At the transition-state theory on ωB97M(2)//PBE0-D3(BJ) level, the gas-phase reaction Ge(OEt)4 → GeH(OEt)3 + MeCHO (remark: not checked against measurements) shows a lg(k∞/s⁻¹) at T = 200 °C of -15.8, a lg(k∞/s⁻¹) at T = 300 °C of -10.7 and a lg(k∞/s⁻¹) at T = 400 °C of -7.1. At the r2SCAN on r2SCAN+rVV10 geometries level, a freestanding (010)-oriented monoclinic ZrO2 (P21/c) thin film with a thickness of 6 cation layers (HCl adsorbed on both faces, 1 per 27 Å² on each) (remark: not checked against measurements; sensitive to the arrangement of H) shows a magnitude of the vacuum-level offset between the two faces of 0.00 eV. At the r2SCAN+rVV10 on r2SCAN geometries level, Cu interstitial in a-InGaZnO4 (+2 charge state, Fermi level at the middle of the gap, averaged over supercells using the most stable site in each) (remark: not checked against measurements; a learned potential made the glass) shows an incorporation energy with respect to bulk Cu of -1.00 eV and a solution energy relative to an isolated Cu atom of -5.14 eV. At the r2SCAN+rVV10 level, the etch reaction YF3(s) + 3 H2(g) → YH3(g) + 3 HF(g) of solid YF3 (space group Pnma) shows an overall energy of reaction per atom etched of 12.28 eV. At the B2GP-PLYP-D3(BJ)//ωB97X-D3(BJ) level, the formation of the TiCl3(CO)⁺/Cl⁻ ion pair in electron collisions with free TiCl4(CO) molecules (remark: not checked against measurements) shows a thermochemical threshold Eth(0 K) of 7.84 eV. According to HSE06 ΔSCF, a C atom (bonded to 1 F at 1.43 Å and 3 Si at 1.88 to 1.90 Å; bonded to the added F; 0.8 Å into the 4H-SiC from the interface at the C face (000-1) of 4H-SiC) at a C dangling bond (backed by three Si) with added F (charge -2; 0.1 Å into the 4H-SiC from the interface at the C face (000-1) of 4H-SiC) in a stack of model 3 of SiO2 on polar 4H-SiC surfaces (remark: atoms' shifts narrowly missed their lab check; one small model of the interface) has a ΔBE (C 1s, same atom, with defect minus without) of 0.71 eV. At the r2SCAN+rVV10 level, a C atom (in a molecule with no bond to the surface; bonded to H and 2 O) of intact adsorbed HCOOH on SiO2 (amorphous, 4.1 surface OH per nm²) (θ = 0.69 nm⁻²) (remark: one small patch, and a learned potential made the glass; the surface is metastable, as it has a lower form) shows a r(C-H) of 1.10 Å, a distance from C to its nearest bonded O neighbour of 1.22 Å, a largest bond length d(C–O) of 1.31 Å and a vertical offset Δz from the highest non-H atom of the pre-adsorption surface of -0.6 Å. At the RPBE//r2SCAN+rVV10 level, the reaction BH2* + H* → BH* + H2(g) (elimination from an adsorbed fragment; the group's H leaves with the other site's H) at the two atoms of one dimer (Si-BH2 and Si-H) on otherwise H-passivated Si(001)-2×1 surface (2.36 nm² surface cell) (remark: not checked against measurements) shows a forward reaction barrier, Ea,fwd of 2.57 eV. At the transition-state theory on optB88-vdW//r2SCAN+rVV10 (no better than guessing on published processes) level, the initial uptake of MoO2Cl2 after the inhibitor (dimethylamino)trimethylsilane (100 Pa; a layer with a one-molecule gap in each cell wherever it stays) on TiN(100) (bare) versus OH-terminated a-HfO2 at 6.7 per nm² (under 10 Pa of precursor) (remark: r2SCAN+rVV10 missed its lab check on sticking probabilities; first steps on ideal surfaces, not a film's selectivity; one patch of a glass that a learned potential made; this approach missed its lab check on selectivity) shows a log₁₀(r(TiN(100))/r(HfO2)), T = 250 °C of 0.0. At the CCSD(T)//ωB97X-D3(BJ) level, the vapor-phase elimination of atomic F from IrF(CO)2 to give Ir(CO)2 (remark: not checked against measurements) shows an energy required to break the bond at T = 0 K of 4.73 eV. At the transition-state theory on optB88-vdW//r2SCAN+rVV10 (no better than guessing on published processes) level, the initial uptake of bis(ethylcyclopentadienyl)ruthenium after the inhibitor trimethoxy(propyl)silane (100 Pa; a full layer wherever it stays) on amorphous WO3 with 4.1 OH per nm² (a model of tungsten's native oxide) versus methylated amorphous SiO2 (a model of SiOCH), with 2.8 Si-CH3 and 1.4 OH per nm² (precursor at 10 Pa) (remark: r2SCAN+rVV10 missed its lab check on sticking probabilities; first steps on ideal surfaces, not a film's selectivity; one patch of a glass that a learned potential made; the slab may have a lower form; this approach missed its lab check on selectivity; uptake on SiOCH may be too high; uptake on oxidised W is rough) shows a log10(rate on oxidised W / rate on SiOCH) at 250 °C of -10.4 and a log10(rate on oxidised W / rate on SiOCH) at 350 °C of -9.6. According to r2SCAN+rVV10, GaMe3 adsorbed on amorphous Si3N4 with 4.3 NH2 and 4.3 NH per nm² (molecular adsorption, coverage 0.86 nm⁻²) (remark: one small patch, and a learned potential made the glass; the surface is metastable, as it has a lower form) has a deformation energy of the surface of 0.22 eV, a molecular deformation energy on adsorption of 0.37 eV, an interaction energy (E_int) of the distorted fragments, adsorbate and surface of -1.85 eV and a non-local van der Waals contribution to the adsorption energy of -0.40 eV. At the LAK on r2SCAN geometries level, an O atom (bonded to 3 Ga; 2.31 Å from the defect) at interstitial H (charge +1; as a hydroxyl; nearest metals Ga at 2.3 Å, Ga at 2.4 Å, Ga at 2.5 Å, Ga at 2.5 Å and Ga at 3.1 Å) in amorphous Ga-Zn-O with Ga:Zn = 5:1 (remark: such values missed their lab check; a learned potential made the glass) shows a ¹⁷O quadrupole coupling constant (C_Q) of 4.30 MHz. At the r2SCAN+rVV10 level, zinc blende Al0.75Sc0.25N with Zn on 18.8% of the cation sites and compensating vacancies on 6.25% of the N sites (stress-free, one quasi-random Al27Sc12Zn9N45 cell) shows an effective coordination number of aluminum of 3.9, a mean bond length around Al of 1.899 Å, an effective coordination number of scandium of 3.7, a mean bond length around Sc of 2.060 Å, an effective coordination number of zinc of 3.2 and a mean bond length around Zn of 1.968 Å. According to B2GP-PLYP-D3(BJ)//ωB97X-D3(BJ), the gas-phase electron-impact dissociative ionization SnF2Cl + e⁻ → F⁺ + SnFCl + 2e⁻ (remark: not checked against measurements) has a thermochemical threshold Eth(0 K) of 20.02 eV. According to HSE06 (relaxed in HSE06), a-InGaZnO4 (cooled at 270 K/ps) with interstitial O (at a site where it rests at charge 0 as a peroxide ion, with O bonded to Ga at 1.98 Å, Ga at 2.12 Å, and O bonded to In at 2.09 Å, In at 2.22 Å) (remark: a learned potential made the glass; not checked against measurements, and a related check on crystals missed; one site in one model; a lower form of another sort isn't counted) has a (0/-) thermodynamic transition level below the conduction band edge of 0.77 eV, a (-/2-) thermodynamic transition level below the conduction band edge of 1.80 eV, a (0/-) thermodynamic transition level above the valence band edge of 1.63 eV and a (-/2-) thermodynamic transition level above the valence band edge of 0.60 eV. At the transition-state theory on r2SCAN+rVV10 level, the reaction [C4H9O3P]H* + HfCl4 → [C4H9O3P]HfCl3* + HCl at a full inhibitor layer of butylphosphonic acid (bound by BuPO3H2 + OH* → PC4H10O3* + H2O; 3.4 per nm²), less one molecule per cell, on amorphous MoO3 with 4.1 OH per nm² (a model of molybdenum's native oxide) (1.46 nm² cell, gas at 10 Pa) (remark: not checked against measurements; a structure isn't fully relaxed; from a constrained structure, not a true saddle; one patch of a glass that a learned potential made; the reference layer relaxed to a lower form; with estimated vibrations) shows a log10 of the frequency factor for reaction of the adsorbed molecule in s⁻¹ at 250 °C of 13.1 and a log10 of the rate constant from the adsorbed state in s⁻¹ at 250 °C of 7.3. According to HSE06 on r2SCAN+rVV10 geometries, vacancy-compensated Mg-doped Pca2₁ HfO2, Mg on 3.12% of cation sites and vacancies on 1.56% of O sites ((111) film, -2% biaxial strain, Hf31MgO63 SQS cell, homogeneous polarization switching with polar and spacer layers interchanged) has a computed VBM–CBM gap (at the transition state) of 5.70 eV. At the ωB97M-V//r2SCAN+rVV10 level, InMe3 adsorbed on AlN(0001), with NH2 on three in four of the top Al atoms and NH3 on the rest (molecular adsorption, coverage 1.00 nm⁻²) (remark: not checked against measurements; the slab has an unscreened polarization field) shows an adsorption energy (negative if bound) of -0.92 eV. At the RPBE level, zinc at the Σ13 (320)[001] symmetric tilt boundary of face-centered cubic Cu (one segregated atom for every 0.69 nm² of boundary) (remark: only its sign in r2SCAN was checked against measurements) shows a change in ideal work of separation per segregant atom, Rice-Wang thermodynamic model, segregant remaining at its as-fractured site (negative if embrittling) of -0.09 eV. According to DFT-r2SCAN, a Rh_Si center in CoSi (space group P213, No. 198) (remark: not checked against measurements; it's magnetic in only some functionals) has a ΔEf relative to the most stable Rh site (Co-rich limit set by E_f = 0 for a native defect) of 0.76 eV, a ΔEf relative to the most stable Rh site (Si-rich limit set by E_f = 0 for a native defect) of 4.12 eV and an E_f − E_f,min for Rh sites at mid-range chemical potentials of 2.44 eV. At the r2SCAN ΔSCF on r2SCAN+rVV10 geometries level, an O atom (bonded to N, and to Ru of the surface) of intact adsorbed N2O on clean Ru(0001) surface (θ = 0.99 nm⁻²) (remark: at best metastable, as a reacted form is lower) shows an O 1s binding energy (referenced to the Fermi level, calibrated to one measured line) of 530.10 eV. At the scalar-relativistic r2SCAN level, the isolated neutral Zr–Lu diatomic system (most stable electronic state found, plus sign indicates excess positive charge on the Lu side) shows a dipole moment μ at an interatomic distance of 2.4 Å of -0.03 D. At the LDA on r2SCAN+rVV10 geometries level, the 180° domain wall on (100) in polar orthorhombic (Pca21) Hf0.75Zr0.25O2 (with the tetragonal pattern reversed and the polar layers in register, cations ordered with one Zr in each 12-atom cell) (remark: not checked against measurements) shows a domain wall energy of 244.5 mJ/m² and an activation energy for concerted one-step motion of the full wall with oxygen crossing the cation plane of 56.8 mJ/m².